Computed values

| Crystal | Space group | System | Method | Remark | Result |
|---|---|---|---|---|---|
| rock-salt MgO | - | Sr on the Mg site | DD-RSH-CAM | - | zero-phonon transition energy for electron capture by the q = +1 defect 7.32 eV; reorganization energy for electron capture by the q = +1 defect 1.38 eV; average phonon energy ⟨ħω⟩ for electron trapping at a defect of charge +1 68 meV; lower bound on the electron–phonon coupling strength (Huang–Rhys S) for electron capture at defect charge +1 20.3; classical activation energy for non-radiative electron capture by a centre of charge +1 6.40 eV; emission maximum assuming radiative electron capture by a center of charge +1 5.94 eV |
| corundum (Al$_2$O$_3$) | - | vacancy–N complex (V$_{Al}$–N$_{O}$), most stable geometry for each charge state | DFT-r2SCAN | not checked against measurements | V$_{rel}$ (q = -1, E$_F$ = VBM) 3.8 Å^3; relaxation volume of the defect with charge -1, electron chemical potential at the CBM -4.2 Å^3 |
| Mo(N(CH3)2)4 adsorbed on Mo/N-terminated β-Mo2N(001) | - | - | r2SCAN+rVV10//rev-vdW-DF2 | the same calculation in rev-vdW-DF2 missed its lab check on binding energies; may include the slab's own magnetism | ΔG$_{ads}$ (harmonic approximation, 200 °C, 10 Pa) -3.03 eV; ΔG$_{ads}$ (harmonic approximation, 300 °C, 10 Pa) -2.65 eV; ΔG$_{ads}$ (harmonic approximation, 400 °C, 10 Pa) -2.27 eV |
| the (20-25) twin boundary in WC-type TaN | - | - | LAK + Landauer transport | the same calculation in r2SCAN missed its lab check on pure metals' clean boundaries; sensitive to the cell, as the crystal has few channels | resistance–area product (RA) 103 fΩ m²; ⟨R⟩, average electron reflection probability 67.6 %; G/A (Landauer) 0.006547 ×10¹⁵ S/m² |
| gaseous MoO(acac) | - | name: (acetylacetonato)oxomolybdenum | ωB97M-V//ωB97X-D3(BJ) | a ground state's spin is unsure | proportion of Mo 4d character in the vertically ionised molecular orbital 83 %; proportion of C 2p character in the vertically ionised molecular orbital 15 %; RMS radius of the vertically ionized orbital 1.6 Å |
| isolated system of one neutral carbon atom and one neutral calcium atom | - | lowest-energy state found, separate α and β spatial orbitals | scalar-relativistic CCSD(T) | unlike r2SCAN's | number of unpaired electrons (n$_α$ − n$_β$) at r = 0.15 Å 2; number of unpaired electrons (n$_α$ − n$_β$) at r = 1.8 Å 4 |
| phosphorus at the coincidence-lattice interface of iridium (111) with the (0001) face of β-phase Si$_3$N$_4$ | - | area per solute 1.60 nm², supercell with 25:3 surface cells, rotation angle 30°, in-plane strains in Si$_3$N$_4$ of 3.2% and 3.2% | RPBE | the same calculation in r2SCAN missed its lab check; an idealized interface, with no sites tried inside the Si3N4 | change in ideal work of separation per segregant atom, Rice-Wang thermodynamic model, segregant on the Ir fracture surface (negative if embrittling) -1.36 eV |
| β-Si$_3$N$_4$(0001) surface with 6.0 NH$_2$/nm² and 6.0 NH/nm² | - | reaction N-H* + AlMe2Cl → N-AlMeCl* + CH4 (first ligand exchange), 1.50 nm² slab cell | HSE06-D3(BJ)//r2SCAN+rVV10 | not checked against measurements | adsorption energy of the reactant before it reacts (negative values mean binding) -1.90 eV; reaction energy from separated reactants to separated products -1.43 eV; reaction energy for the lowest-energy site found, between separated reactants and separated products -2.31 eV; ΔE$_{rxn}$ from the separated reactants to the adsorbed products, prior to desorption -1.61 eV; ΔE$_{des}$ of the gaseous product 0.18 eV |
| the gas-phase reaction Mo((CH3)3CN)2Cl2 → Mo((CH3)3CN)(NH)Cl2 + CH3C(CH2)CH3 | - | - | transition-state theory on r2SCAN-D4//PBE0-D3(BJ) with Lindemann falloff | the same calculation in ωB97M-V missed its lab check on main-group rates | log10 k (s⁻¹) at 300 °C in 100 Pa N$_2$ -5.9 |
| gaseous NsBu2 | - | name: di-sec-butylaminyl radical | ωB97M-V//ωB97X-D3(BJ) | not checked against measurements | first vertical ionization energy 8.53 eV; adiabatic IE with rearrangement upon ionization 4.50 eV; electron affinity at the fixed neutral geometry 0.54 eV; anion VDE 0.93 eV |
| oxygen interstitial (O_i) in amorphous InGaZnO$_4$ | - | site forming a peroxide in charge state 0, one O bonded to Ga (1.88 Å) and Zn (2.07 Å), the other to two Zn (2.00 and 2.22 Å), Fermi level at the CBM, relative to ½O$_2$ | HSE06 (relaxed in HSE06) | a learned potential made the glass; not checked against measurements, and a related check on crystals missed; one site in one model | formation energy in charge state 0 1.16 eV; formation energy in charge state -1 0.51 eV |
| amorphous phase of In-Ga-Zn-O with 3:1:1 cation stoichiometry | - | O atom (bonded to 2 In and 1 Ga at 1.83 to 2.15 Å), melt-quench model no. 4, without defects | HSE06 on r2SCAN geometries | such values missed their lab check; a learned potential made the glass | ¹⁷O C_Q 5.04 MHz |
| SiBr$_2$Cl$_2$ on Si-terminated Mo$_5$Si$_3$(110) | - | - | detailed balance with unit sticking on optB88-vdW//rev-vdW-DF2 | the same calculation in rev-vdW-DF2 missed its lab check on binding energies | log10 of the thermal desorption rate constant k$_{des}$ in s⁻¹ at 200 °C 11.3; log10 of the thermal desorption rate constant k$_{des}$ in s⁻¹ at 300 °C 12.2; log10 of the thermal desorption rate constant k$_{des}$ in s⁻¹ at 400 °C 12.8 |
| Si | Fd-3m, no. 227 | Si primary knock-on atom (PKA), 144-atom simulation box at 0 K, one trajectory at recoil energy 14.3 eV, 4 bonded Si neighbours, knock-on along [0.84 -0.49 -1] at 15° to the direction towards one of them, Si atom 2.3 Å forward along the recoil axis and 0.6 Å off it | r2SCAN molecular dynamics | - | displacement of the primary knock-on atom from its lattice site at 3.43 fs 0.34 Å; displacement of the primary knock-on atom from its lattice site at 5.83 fs 0.56 Å; displacement of the primary knock-on atom from its lattice site at 8.54 fs 0.77 Å; displacement of the primary knock-on atom from its lattice site at 12.2 fs 0.96 Å; displacement of the primary knock-on atom from its lattice site at 17.53 fs 1.08 Å; displacement of the primary knock-on atom from its lattice site at 25.08 fs 1.17 Å |
| gas-phase reaction BiMe2Cl → BiMe2 + Cl | - | - | ωB97M(2)//PBE0-D3(BJ) | not checked against measurements | BDE_298 327.0 kJ mol⁻¹ |
| gaseous GaMe3(CO) | - | - | PBE0-D3(BJ) | - | μ 1.31 D; orbital energy of the HOMO -7.25 eV; calculated energy difference between the LUMO and the HOMO 5.71 eV; ZPE 298.2 kJ mol⁻¹; standard-state entropy at 298 K 429 J/(mol K); strongest infrared absorption peak, harmonic wavenumber 2256 1/cm |
| the gas-phase dissociative electron attachment e⁻ + YCl3 → YCl2 + Cl⁻ | - | - | CCSD(T)//ωB97X-D3(BJ) | not checked against measurements | 0 K thermochemical limit for the reaction 1.78 eV |
| Cu at the Σ3 (111)[1-10] symmetric tilt grain boundary in fcc Ir | - | one solute atom per 0.77 nm² | DFT-PBEsol | only its sign in r2SCAN was checked against measurements | ΔW$_{sep}$ per solute atom (Rice-Wang), solute at the most stable site of either fracture surface, negative for embrittlement -0.16 eV |
| amorphous In$_2$O$_3$ (a-In$_2$O$_3$) | - | O vacancy (charge +1; the missing O was bonded to 4 In; nearest metals In at 2.0 Å, In at 2.3 Å, In at 2.4 Å, In at 2.8 Å and In at 4.0 Å) | HSE06 on r2SCAN geometries | not checked against measurements; a learned potential made the glass; it may ionize in a larger cell; this form is never the stable one in HSE06 | In, Ga and H hyperfine-induced ESR width (SD of the full spectrum about its centre) 370.7 mT; root-mean-square width of the entire electron spin resonance spectrum arising from indium, gallium and hydrogen hyperfine interactions (neglecting the nucleus that broadens it most) 40.0 mT; participation ratio (PR) of the spin density as a fraction of a roughly 180-atom cell 0.041 |
| amorphous Al$_2$O$_3$ film on amorphous In$_3$GaZn$_2$O$_8$ | - | Al atom (bonded to 4 O at 1.72 to 1.83 Å; 1.9 Å from the defect's centre; 1.8 Å into the amorphous Al2O3 from the interface) at an O vacancy (charge +2; 0.1 Å into the amorphous In3GaZn2O8 from the interface) in a stack | PBEsol ΔSCF on HSE06 geometries | atoms' shifts narrowly missed their lab check; one small model of the interface; includes a wider rearrangement of the stack; atoms move off their sites; the frozen core made Al's shifts 12% off in test molecules | ΔBE(Al 2p) vs. the interior mean of defect-free amorphous Al$_2$O$_3$ 0.42 eV; Al 2p core-level shift in the initial-state approximation, relative to the average for atoms inside the amorphous Al$_2$O$_3$ in the absence of the defect 0.43 eV; core-hole screening part of the aluminum 2p XPS peak shift from the mean position inside the defect-free amorphous Al$_2$O$_3$ layer -0.01 eV |
| amorphous phase of In-Ga-Zn-O with 1:3:2 cation stoichiometry | - | O atom (bonded to 1 In, 1 Ga and 2 Zn; 2.96 Å from the defect) at an O vacancy holding two H (charge +2; as one H on metal and a hydroxyl; the missing O was bonded to 2 Ga and 1 Zn; nearest metals Ga at 1.7 Å, Zn at 1.9 Å, Ga at 2.5 Å, Ga at 3.1 Å and In at 3.5 Å) | LAK on r2SCAN geometries | such values missed their lab check; a learned potential made the glass | ¹⁷O C_Q -4.23 MHz |
| W | Im-3m, no. 229 | surface step with line direction [1-10] on the (110) plane, one atomic layer in height, derived from (7 7 -2) without reconstruction, steps separated by terraces of width 11.1 Å | RPBE on rescaled PBEsol geometries | the same calculation in r2SCAN+rVV10 missed its lab check | step formation energy E$_{step}$ per unit cell along the step 917 meV; step energy per unit length 202.8 meV/Å |
| the gas-phase ion-pair formation e⁻ + BFCl → BF⁺ + Cl⁻ + e⁻ | - | - | PBE0-D3(BJ)//ωB97X-D3(BJ) | not checked against measurements | 0 K thermochemical limit for the reaction 10.48 eV |
| polar orthorhombic (Pca21) HfO2 with Sr on 3.12% of the cation sites and compensating vacancies on 1.56% of the O sites | - | clamped to the polar phase's (111) plane at +2% biaxial strain, in its own lowest orientation, one quasi-random Hf31SrO63 cell | DFT (LDA) | not checked against measurements | pseudocubic lattice parameter, shortest axis 5.024 Å; intermediate edge length of the pseudocubic cell 5.052 Å; longest pseudocubic lattice constant 5.235 Å |